Simulation summary

Compound, Symmetry, Case, Theory, Remark, Result, expt.
non-crystalline In-Zn oxide of metal composition In:Zn = 5:1, -, "In atom (bonded to 5 O at 1.99 to 2.23 Å), sample 2, generated by quenching, no defect introduced", r2SCAN with semicore states, "such values missed their lab check, which had only other elements; a learned potential made the glass", ¹¹⁵In nuclear quadrupole coupling constant (C_Q) -128 MHz, -
tetragonal HfSiO4 (hafnium orthosilicate), "I4_1/amd, no. 141", "substitutional P impurity at the Si site, net magnetization 1 μB (q = -2), 0 μB (q = -3)", DD-r2SCAN, one charge is never the lowest (negative U); it has rearranged away from the named sites; such values missed their lab check, "E_opt (vertical), electron photoionization to the conduction band from charge -3 4.15 eV; vertical photoluminescence energy for hole capture at charge -3 4.44 eV", -
a-HfO2 slab with 6.7 surface OH per nm², -, "MoF6 adsorbed, simulation cell cross-section 1.19 nm²", optB88-vdW//r2SCAN+rVV10, not checked against measurements; includes a rearrangement of the surface; one patch of a glass that a learned potential made, "molecular adsorption energy, E(surface + molecule) − E(surface) − E(molecule) -2.32 eV", -
adsorbed CH3NHC on Rh(111), -, -, RPBE//rev-vdW-DF2, the same calculation in rev-vdW-DF2 missed its lab check, formation energy w.r.t. CH4(g) + NH3(g) + H2(g) 2.29 eV, -
adsorbed SiI3OH on Si-terminated tetragonal WSi2(112), -, -, r2SCAN+rVV10//rev-vdW-DF2, the same calculation in rev-vdW-DF2 missed its lab check, "surface binding energy of the adsorbate, E_b (negative if bound) -0.89 eV; ΔE_form (ref. H2O(g), SiH4(g), HI(g), H2(g)) -3.85 eV", -
SiH2Cl + HCl abstraction channel of the gas-phase H + SiH2Cl2 reaction, -, -, transition-state theory with Eckart tunneling on PBE0-D3(BJ)//ωB97X-D3(BJ), "part of the path wasn't followed, so the barrier may be higher", log10 of the high-pressure-limit rate constant (cm³ molecule⁻¹ s⁻¹) at 100 °C -16.4; log10 of the high-pressure-limit rate constant (cm³ molecule⁻¹ s⁻¹) at 200 °C -15.1; log10 of the high-pressure-limit rate constant (cm³ molecule⁻¹ s⁻¹) at 300 °C -14.2; log10 of the high-pressure-limit rate constant (cm³ molecule⁻¹ s⁻¹) at 400 °C -13.6, -
β-Ga2O3, C2/m, "Cu on Ga's site, charge 0, spin 1, on the Ga site with 6 O at a mean 2.00 Å, about Cs symmetry, nucleus: O with 2 Ga at 1.83 Å and 1 Cu at 1.94 Å, 1.94 Å from the atom with the most spin", r2SCAN on HSE06 geometries, in a test radical the isotropic part was over 25% off the all-electron value, ¹⁷O isotropic hyperfine coupling constant -40.3 MHz; ¹⁷O axial hyperfine parameter b with A∥ = a + 2b -9.82 MHz, -
clean Al(111), -, "Cl atom (bonded to Al of the surface; Cl-surface Al 2.18 Å) of the adsorbed product of the step MoO2Cl* → MoO2* + Cl* (earlier: MoO2Cl2 dissociates at its bond to Cl), adsorbate coverage of 0.91 per nm²", PBEsol ΔSCF on r2SCAN+rVV10 geometries, not checked against measurements; the product may have lower forms, "chemical shift of the chlorine 2p3/2 binding energy relative to chlorine bonded to molybdenum in MoO2Cl2 vapour, corrected by adding the work function of the adsorbate-free surface -4.30 eV", -
tetragonal Ti2CN, "I4_1/amd, no. 141", "neutral C monovacancy, reconstructed geometry, one N leaves its site to form an antisite N_C, μ_C = μ(pure C)", PBEsol on rescaled r2SCAN geometries, not checked against measurements, defect formation energy 0.86 eV, -
single gas-phase pair of neutral H and Mg atoms, -, "lowest state found, referenced to the free atoms", scalar-relativistic Hartree-Fock, not checked against measurements, pair interaction energy at an interatomic distance of 1.2 Å 1.332 eV; pair interaction energy at an interatomic distance of 1.3 Å 0.243 eV; pair interaction energy at an interatomic distance of 1.4 Å -0.453 eV, -
(101) surface of α-cristobalite SiO2 with a surface NH2 density of 4.9 nm⁻², -, "reaction N-H* + AlCl3 → N-AlCl2* + HCl (first ligand exchange), periodic surface cell, 1.63 nm²", RPBE//r2SCAN+rVV10, "r2SCAN+rVV10 missed its lab check on barriers; a higher saddle may lie on the way; the surface is metastable, as it has a lower form", ΔE‡ (from the adsorbed state) 1.34 eV; E_TS relative to separated reactants -0.11 eV; activation energy of the reverse reaction starting from the adsorbed products 0.17 eV; overall energy barrier including desorption (largest rise from any state to a later one) 1.34 eV, -
adsorbed SiH2Cl2 on bare Pd(111), -, "coverage 0.95 per nm², reacted: split into SiCl2 (on Pd) and 2 × H (on Pd), 2 Si-H bonds opened", r2SCAN+rVV10, -, nonlocal vdW term of the adsorption energy -0.47 eV, -
hafnium-doped R3m InGaZnO4 with a dopant concentration of 3.1×10²¹ cm⁻³ (25% of the indium sites), -, "gallium and zinc occupying different crystal layers, neutral dopant superlattice, r2SCAN cell parameters of the undoped host, SOC excluded", r²SCAN, not checked against measurements, "rms electron–impurity matrix element times supercell volume at momentum transfer 1.12 Å⁻¹, 2.69 eV from the band edge 21 eV Å³", -
"bare Si(100), with buckled dimers (p(2×2))", -, "O atom (in C5MoO5; bonded to C; O-C 1.15 Å; one of 3 alike) of reacted Mo(CO)6 (split into C5MoO5 (on Si) and CO (on Si)), coverage 0.85 per nm²", r2SCAN on r2SCAN+rVV10 geometries, other products may be lower, "Q_Bader of O (ground state) -1.17 e; final-state partial charge on O from Bader analysis, including the charge of the core hole -0.71 e; adsorbate's uptake of Bader electrons in response to core ionisation (overstates the charge transfer) 0.29; initial-state O 1s CLS range over like atoms (max − min) 0.33 eV", -
an intermediate of the gas-phase ligand exchange MoO2F2 + BH3 → MoH(O)2F + BH2F, -, "singlet, whose only reacting bonds are the old Mo-F and the new Mo-H, off the path", ωB97X-D3(BJ), -, Mo–F distance (bond broken in the reaction) 1.86 Å; Mayer bond order for the molybdenum–fluorine bond that undergoes cleavage in the reaction 0.82; B–H distance (bond broken in the reaction) 2.90 Å; Mayer bond order for the boron–hydrogen bond that undergoes cleavage in the reaction 0.00; Mo-H bond distance (bond that forms during the reaction) 1.68 Å; Mayer bond order for the molybdenum–hydrogen bond established in the course of the reaction 0.94, -
α-titanium, "P6_3/mmc, no. 194", -, GGA-PBEsol, not checked against measurements; the lattice has imaginary phonons at 295 K in one or more functionals, "product of bulk resistivity and electron mean free path for current along a, with constant mean free path 12.2 ×10⁻¹⁶ Ω m²; ρλ along the c axis at constant λ 9.66 ×10⁻¹⁶ Ω m²; ρλ averaged over directions at constant λ 11.2 ×10⁻¹⁶ Ω m²", -
cubic Ge (germanium), "Fd-3m, no. 227", "nitrogen at a substitutional germanium site at the extrinsic stacking fault on the (111) plane, defect charge +1, its bulk site taken as zero", HSE06 on r2SCAN geometries (VASP), not checked against measurements, site energy at 1.2 Å from the fault center (cubic stacking) -0.012 eV; relative energy of the site with local hexagonal stacking at a distance of 2.0 Å from the middle of the fault -0.028 eV; site energy at 5.3 Å from the fault center (cubic stacking) -0.027 eV, -
amorphous InGaZnO4 of low density (5.24 g/cm³), -, "O atom (bonded to 3 In and 1 Ga; 3.42 Å from the defect) at an O vacancy holding one H (charge -1; as H on metal; the missing O was bonded to 2 Ga and 1 Zn; nearest metals Zn at 1.5 Å, Ga at 1.7 Å, Ga at 2.1 Å, In at 3.3 Å and In at 3.8 Å)", r²SCAN, "not checked against measurements; a learned potential made the glass; metals trap two of the electrons, and in HSE06 such forms are almost never as stable as charge +1; without the cell's charged background, about 0.2 eV higher per unit of positive charge; with the core hole its sign may differ", "ΔE_B(O 1s, initial state) with respect to the pristine-film O average 0.20 eV; initial-state ΔBE(O 1s) vs. the same atom without the defect -0.16 eV", -
a-SiC:H with 42 at.% H (modeled as Si40C44H60), -, "one H2O molecule, at the bottleneck of one simulation cell, centered 1.4 Å from the nearest atom of the unperturbed glass, shortest guest–host contact H···H 1.45 Å", r2SCAN on r2SCAN+rVV10 geometries, not checked against measurements; the glass is a bond-switching model, "E_a for permeation (highest transition state on the easiest route through the glass vs. the free gas) 0.57 eV; diffusion activation energy E_D (maximum along the most favourable pathway through the glass, measured from the most stable site) 0.82 eV", -
"amorphous SiOCN (hydrogen content 11 at.%, cell composition Si40O40N18C10H14)", -, "reaction Si-C + H2O → Si-OH + H-C of one molecule with one Si-C bond, at a representative 1.86 Å Si–C bond, attacked Si coordinated by 2 O, 1 N and 1 C, leaving C by 2 H and 2 Si at 109°, 110° and 112° to the bond", PBE0-D3(BJ) on r2SCAN+rVV10 geometries, not checked against measurements; the glass is a bond-switching model, encounter complex energy relative to the infinitely separated molecule and glass -0.74 eV, -
fcc Cu Σ13 (431)[-111] symmetric tilt grain boundary containing S, -, one impurity atom per 0.98 nm², r²SCAN, not checked against measurements, "E_seg^FS (substitutional site in bulk Cu → most stable site on either fracture surface, negative = bound) -2.61 eV", -
[SrF(OH)(H2O)6] (solvent: water), -, "dodecahedral ligand environment, total spin 0", ωB97M-V/SMD//B3LYP-D4 with 12 explicit outer waters, -, sum of IAO charges on the outer-shell water molecules -0.08 e, -
gaseous InF2I, -, name: difluoroiodoindium, CCSD(T)//ωB97X-D3(BJ), "not checked against measurements; probably a little low, as the bonds to iodine come out too short", VEA 1.23 eV; vertical detachment energy of the anion 3.31 eV, -
amorphous In2O3, -, "O atom (bonded to 4 In; 3.90 Å from the defect) at an O vacancy holding one H (charge -1; as H on metal; the missing O was bonded to 3 In; nearest metals In at 1.4 Å, In at 1.9 Å, In at 2.3 Å, In at 3.1 Å and In at 3.8 Å)", HSE06 on r2SCAN geometries, "such values missed their lab check; a learned potential made the glass; metals trap two of the electrons, and in HSE06 such forms are almost never as stable as charge +1", ¹⁷O QCC (C_Q) 2.88 MHz, -
TiN, Fm-3m, "under a constant hydrostatic pressure of 4 GPa, in tension along [100], other stresses relaxed, stress and strain counted from the hydrostatic state", r²SCAN, past the first instability in r2SCAN, transverse strain perpendicular to the loading direction and to [010] at 10% tensile strain -1.4 %; transverse strain perpendicular to the loading direction and to [010] at 12.5% tensile strain -1.8 %; transverse strain perpendicular to the loading direction and to [010] at 15% tensile strain -2.1 %; transverse strain perpendicular to the loading direction and to [010] at 17.5% tensile strain -2.4 %; transverse strain perpendicular to the loading direction and to [010] at 20% tensile strain -2.7 %, -
MgCuSn, F-43m, -, RPBE, -, lattice parameter along the a axis 6.316 Å, a = 6.262 Å (MgAgAs type)
the reaction Al(dmap)I* → Al(dmap)* + I* on Al/Ni-terminated NiAl(110), -, dmap: 1-dimethylamino-2-propoxide, rev-vdW-DF2, -, TS Al···I distance (bond cleavage) 3.59 Å; magnitude of the TS imaginary frequency with the slab atoms held fixed 2 cm^-1; total net Bader charge of the adsorbed species in the TS geometry 0.12 e; zero-point energy contribution to the forward activation barrier -0.02 eV, -
polar orthorhombic (Pca21) ZrO2 with V on 12.5% of the cation sites and compensating vacancies on 3.12% of the cation sites, -, "stress-free, one quasi-random Zr27V4O64 cell, lowest unconstrained path found for polarization reversal in 32 formula units", r²SCAN, not checked against measurements, activation barrier for ferroelectric switching 27.1 meV per formula unit, -
atomic C adlayer on Si-terminated Mo5Si3(110), -, cell cross-section 1.01 nm^2, rev-vdW-DF2, the surface itself rearranges; lies above a mixture of thinner and denser layers in rev-vdW-DF2, surface work function at 6.0 adsorbates/nm² 5.18 eV; average Bader charge per adsorbate at a coverage of 6.0 nm⁻² -1.61 e, -
a-TiO2 slab with 4.1 surface OH per nm², -, "reaction O-H* + Ru(tmm)(CO)3 → O-Ru(CO)3(tmm·H)* (Ru(tmm)(CO)3 = tricarbonyl(trimethylenemethane)ruthenium) at a full inhibitor layer of acetylacetone (enol) (bound by Hacac + OH* → C5H7O2* + H2O; 2.0 per nm²), at a gas pressure of 10 Pa, in a 1.46 nm² simulation cell", transition-state theory on ωB97M-V//r2SCAN+rVV10, "not checked against measurements; from a constrained structure, not a true saddle; one patch of a glass that a learned potential made; with estimated vibrations", "activation energy for reaction out of the adsorbed state from the Arrhenius equation at 250 °C 1.58 eV; lg(k/s⁻¹) for the reaction starting from the adsorbed state, 250 °C -2.5; decadic logarithm of the reverse reaction rate constant, k in s⁻¹, at 250 °C 2.5; log10 of the gross forward rate per site in s⁻¹ at 250 °C, not corrected for the reverse reaction -8.5", -
A15 Mo3Si, Pm-3n, -, rev-vdW-DF2, not checked against measurements, "Gibbs energy of formation, harmonic approximation, 200 °C -0.298 eV per atom; Gibbs energy of formation, harmonic approximation, 300 °C -0.298 eV per atom; Gibbs energy of formation, harmonic approximation, 400 °C -0.297 eV per atom", -
a-In–Ga–Zn–O with cation ratio In:Ga:Zn = 4:2:3, -, "O atom (bonded to 2 In, 1 Ga and 1 Zn; 3.52 Å from the defect) at interstitial H (charge -1; as a hydroxyl; nearest metals Ga at 2.2 Å, Zn at 2.2 Å, Ga at 2.5 Å, Zn at 2.6 Å and In at 3.1 Å)", r²SCAN, "not checked against measurements; a learned potential made the glass; metals trap two of the electrons, and in HSE06 such forms are almost never as stable as charge +1; includes a lasting rearrangement of the glass; without the cell's charged background, about 0.2 eV higher per unit of positive charge; with the core hole its sign may differ", "ΔE_B(O 1s, initial state) with respect to the pristine-film O average -0.14 eV; initial-state ΔBE(O 1s) vs. the same atom without the defect -0.15 eV", -